First-principles data

formula; symmetry; functional; remark; ΔE_mix vs. Imm2 PbCd₂S₃ and Imm2 PbCd₂Se₃ [meV/atom]
PbCd₂Se₂S; #8; GGA-PBEsol; doubtful: the cell and its end members may not have kept one structure; -0.352